SrNbRu2Si2 [P4mm] was studied in MACE-MPA-0 (machine-learned potential), where its lowest zone-center optical phonon frequency (negative if imaginary) equals 79.79 cm^-1.

Within GGA-PBEsol, a 2D slab of ordered SnS0.5Se0.5 (on the lattice of Pb2SSe) is found to have a lowest zone-center optical phonon frequency (negative if imaginary) of 43.36 cm^-1.

Within PET-OMat-S (machine-learned potential), Ni3Sb [R-3m] is found to have a lowest zone-center optical phonon frequency (negative if imaginary) of 104.2 cm^-1.

Within DFT-LDA, ordered Hg0.5Zn0.5S0.5Te0.5 [R3m] (at 6 GPa) is found to have a lowest zone-center optical phonon frequency (negative if imaginary) of 21.06 cm^-1.

Within Tersoff (force field), 2H-Si0.5Ge0.5 (-2.25% uniaxial strain along [1-100]) is found to have a lowest zone-center optical phonon frequency (negative if imaginary) of 126.8 cm^-1.

Cu2AgZn [Fm-3m] was studied in r²SCAN, where its lowest zone-center optical phonon frequency (negative if imaginary) equals 143.4 cm^-1.

Within MACE-MPA-0 (machine-learned potential), KOsCa2O6 [Fm-3m] is found to have a lowest zone-center optical phonon frequency (negative if imaginary) of -254.1 cm^-1.

PbCO4 [P4/nbm] was studied in MACE-MPA-0 (machine-learned potential), where its lowest zone-center optical phonon frequency (negative if imaginary) equals 30.21 cm^-1.